DFT results

[r2SCAN+rVV10] Cd1 I2 O2 Pb2 in C2/m, 2D sheet, thickness 1 layer: electron affinity (EA) = 2.93 eV
[DFT (PBEsol)] F8 Zn2 Zr1(001) surface in C2/m, d_slab = 4.3 Å: electron affinity (EA) = 3.47 eV
[HISS+SOC] InGa4AsSb4 in Imm2, (100) surface, 4.3 Å film: electron affinity (EA) = 3.67 eV
[DFT (PBEsol)] F5 In1 Ti1(010) surface in Imm2, d_slab = 13.4 Å: electron affinity (EA) = 5.47 eV
[HSE12s] Bi1 Ru1 Sb1(010) surface in P2_1/c, d_slab = 13.6 Å: electron affinity (EA) = 4.43 eV
[HSE06+D3] Hf3TiS4Se4 in Pm, sheet, 1 layer: electron affinity (EA) = 5.14 eV
[r2SCAN meta-GGA] Ba2 Hf1 Se4(100) surface in I4/mmm, d_slab = 7.7 Å: electron affinity (EA) = 3.23 eV
[HSE06 hybrid DFT] Ba2 Se3(010) surface in P-1, d_slab = 14.7 Å: electron affinity (EA) = 1.63 eV
[HSE06 hybrid DFT] Al5 As1 P1 Sb3(11-20) surface in R3m, d_slab = 4.2 Å: electron affinity (EA) = 3.51 eV
[r2SCAN meta-GGA] Fr1 Rb2 Ta1 Te4(001) surface in I-42m, d_slab = 9.2 Å: electron affinity (EA) = 3.21 eV
[DFT (PBEsol)] C1 Hf2 N4(10-11) surface in P-3m1, d_slab = 8.5 Å: electron affinity (EA) = 2.82 eV
[DFT (PBEsol)] Ag1 Al1 Hg2 Se4(100) surface in I-42m, d_slab = 6.0 Å: electron affinity (EA) = 4.17 eV
[HSE06 hybrid DFT] Br1 O2 Sr1 Tl1(010) surface in P2_1/m, d_slab = 6.5 Å: electron affinity (EA) = 2.71 eV
[r2SCAN meta-GGA] Ca1 Cl1 Fe1 O2(100) surface in C2/m, d_slab = 14.1 Å (remark: not the ground state): electron affinity (EA) = 5.10 eV
[DFT (PBEsol)] Tl2HSBr in P21/m, (100) surface, 12.0 Å film: electron affinity (EA) = 3.03 eV
[DFT (PBEsol)] ordered AlP0.8Sb0.2(100) surface in I-4, d_slab = 4.4 Å: electron affinity (EA) = 5.01 eV
[DFT-LDA] Hg1 Se1(100) surface in Pmmn, d_slab = 10.8 Å: electron affinity (EA) = 5.22 eV
[optB86b-vdW] As2S2Se, sheet: electron affinity (EA) = 3.73 eV
[r2SCAN meta-GGA] I2 S2 Ti1, 2D sheet: electron affinity (EA) = 5.08 eV
[DFT (PBEsol)] Al1 Nb1 O4(010) surface in C2/c, d_slab = 15.1 Å: electron affinity (EA) = 4.32 eV
[BLYP] ordered CdSe0.5Te0.5(100) surface in Pmn2_1, d_slab = 8.9 Å: electron affinity (EA) = 3.91 eV
[DFT (PBEsol)] vacancy-ordered double perovskite Cs2SnBr6 in Fm-3m, (111) surface, 6.2 Å film: electron affinity (EA) = 4.53 eV
[r2SCAN+D3(BJ)] C3 Mg2(100) surface in C2/m, d_slab = 4.7 Å: electron affinity (EA) = 2.64 eV
[DFT (PBEsol)] Cu1 In1 Mg2 S4(100) surface in I-42m, d_slab = 11.2 Å: electron affinity (EA) = 3.85 eV
[HISS+SOC] As1 Br6 Cd1 Tl1(11-20) surface in P312, d_slab = 10.4 Å: electron affinity (EA) = 3.36 eV
[r2SCAN meta-GGA] Mn2CoO6 in P-31m, sheet, 2 layers: electron affinity (EA) = 7.74 eV
[DFT (PBEsol)] ordered NaCl0.8Br0.2(110) surface in C2/m, d_slab = 3.8 Å: electron affinity (EA) = 2.33 eV
[sX-LDA] Ir1 O4 Ta1(100) surface in C2/m, d_slab = 5.9 Å: electron affinity (EA) = 5.58 eV
[DFT (PBEsol)] Br2 Cl2 Cs2 Pb1(100) surface in I4/mmm, d_slab = 11.2 Å: electron affinity (EA) = 2.43 eV
[r2SCAN+D3(BJ)] In2Te5(II), 2D sheet, 3-layer stack: electron affinity (EA) = 4.00 eV
[TASK] Al1 As1 Ga1 P1(11-20) surface in P3m1, d_slab = 5.9 Å: electron affinity (EA) = 4.14 eV
[r2SCAN meta-GGA] As1 O1 Y1 Zn1(11-20) surface in R-3m, d_slab = 5.9 Å: electron affinity (EA) = 2.94 eV